Simulation summary

hydroxylated α-cristobalite SiO2(101) (single silanols, 4.9 OH/nm²), band of the Si-O stretch of OH bonded to Hf and Si (mixed with the torsion of OH bonded to Si; 2 modes per cell) at the reacting site before the step Hf-O-H* + Ti(OMe)4 → Hf-O-Ti(OMe)3* + MeOH (earlier: HfCl4 binds at O-H and loses Cl as HCl, then H2O replaces the grafted group's Cl with OH, releasing HCl (three times)), slab model with a cell area of 1.6 nm²
functional: DFT (PBEsol)
remark: not checked against measurements
surface-normal component of the infrared intensity per cell: 43 km/mol

(0001) surface of β-Si3N4 bearing 6.0 NH2 and 6.0 NH per square nanometer, band of the rock of NH2 bonded to Si (the highest in wavenumber of 3 such; one mode per cell) at the reacting site before the step N-H* + N-Hf(NH2)3* → (N)2Hf(NH2)2* + NH3 (earlier: HfCl4 binds at N-H and loses Cl as HCl, then NH3 replaces the grafted group's Cl with NH2, releasing HCl (three times)), slab model with a cell area of 1.5 nm²
functional: DFT (PBEsol)
remark: not checked against measurements
surface-normal component of the infrared intensity per cell: 3.5 km/mol

clean Si(001)-(2×1) surface, band of the scissor of NH2 bonded to Si (one mode per cell) at the reacting site after the step NH3(g) → NH2* + H* (at the two atoms of one dimer (bare Si and bare Si)), slab model with a cell area of 2.4 nm²
functional: r2SCAN+rVV10
remark: not checked against measurements; the product may have lower forms
surface-normal component of the infrared intensity per cell: 43 km/mol